Calculations on Au3AgO2 in #166 (-1.5% biaxial strain in the (0001) plane) with PBEsol yield a mh* (harmonic average over directions) of 0.286 mₑ, an E_strained − E_unstrained of 1.724 meV atom⁻¹ and a ⟨σ∥⟩ (tension positive) of -1.139 GPa. With PBE, we obtain for KFeHf2O6 in Amm2 (remark: doubtful) a mh* (harmonic average over directions) of 2.006 mₑ.